Computed values

compound, space group, case, functional, VBM depth below vacuum [eV]
ZnHgSTe, P3m1, "(11-20) surface, 8.6 Å film", PBEsol+D3, 5.58